At the a mean-field microkinetic model on rev-vdW-DF2 (worse than guessing on published processes) level, thermal ALD of Rh on Rh(111) from RhF6, then CH3CH2OH (doses: 10 Pa for 2 s then 100 Pa for 10 s, with 5 s purges) (remark: this model missed its lab check; saturation is unsure, as dense layers rebuild the surface; no growth of Rh, with solid C favoured; that may be false, as this functional puts deposition too far uphill) shows a net Rh growth per cycle (400 °C) of 0.00 atoms/nm².